When orthorhombic Mn-Fe-Al compound MnFeAl (Fmm2) is calculated with DFT (PBEsol), the density of electronic states g(E) within roughly 0.4 eV on either side of the Fermi level is 1.072 states/eV per atom, the spin polarisation near the Fermi level is 8.63 % and the largest atomic spin magnetic moment is 0.291 μB.